First-principles data

r2SCAN+rVV10 run on NH₃ on clean diamond(100) with an (2×1) reconstruction of unbuckled dimers, coverage 0.99 per nm², intact finished: shortest bond from adsorbate N to surface C = 1.51 Å, largest Δd(N-H) on adsorption = 0.023 Å